crystal	symmetry	system	method	result
LuHS	P6_3/mmc	-	r2SCAN+D4	calculated E_gap 2.38 eV
BeICl	Cmmm	-	rev-vdW-DF2	ΔH_f -1.07 eV atom⁻¹
CaPdPb	P-62m	-	r²SCAN	ΔH_f -0.69 eV atom⁻¹
LiSi2BO6	P2_1	-	r²SCAN	ΔH_f -2.81 eV atom⁻¹
Cs2Mg(TeO3)2	R-3m	-	r2SCAN+rVV10	energy relative to the most stable decomposition products 28 meV/atom
ThIrP	P-6m2	wavelength: 633, thickness: 10	PBEsol, from the optical spectrum	plasma frequency of the Drude term 3.43 eV
CsCl-type LiTl	-	-	GGA-PBEsol	logarithmically averaged phonon energy ħω_log 7.4 meV; London magnetic penetration depth of the defect-free crystal 29 nm; intrinsic coherence length ξ_0 487 nm; superconducting gap anisotropy on the Fermi surface 19 %; λ⟨ω²⟩ 144 meV²
CsAc2CuSeS3	Cmcm	-	HSE	calculated minimum vertical gap between the valence and conduction bands 2.40 eV
DySbOSe2	Pmn21	-	r²SCAN	atomic volume 22.9 Å3/atom
ErNb3C4	R-3m	-	r²SCAN	ΔH_f -0.64 eV atom⁻¹
RbKS	Pnma	-	r2SCAN+rVV10	ΔH_f -1.27 eV atom⁻¹
SrZnSnS4	Ama2	-	r2SCAN, static, by perturbation theory	zero-frequency second-order non-linear optical coefficient d of the powder 10.13 pm/V; static-limit second-order nonlinear coefficient d for identical polarisations at the optimum orientation 15.33 pm/V